Compound & Symmetry & Functional & Result \\
\hline
orthorhombic Sc$_2$SnSe$_4$ & Cmcm, no. 63 & DFT (r2SCAN) & energy spacing of the two uppermost valence bands 0.09 eV \\
orthorhombic V$_4$AlC$_2$ & Cmcm, no. 63 & DFT (r2SCAN) & ε$_2$ at 0.5 eV excluding the intraband (Drude) term 64; ε$_2$ at 0.75 eV excluding the intraband (Drude) term 39; ε$_2$ at 1 eV excluding the intraband (Drude) term 31; ε$_2$ at 1.25 eV excluding the intraband (Drude) term 29; ε$_2$ at 1.5 eV excluding the intraband (Drude) term 23; ε$_2$ at 2 eV excluding the intraband (Drude) term 22 \\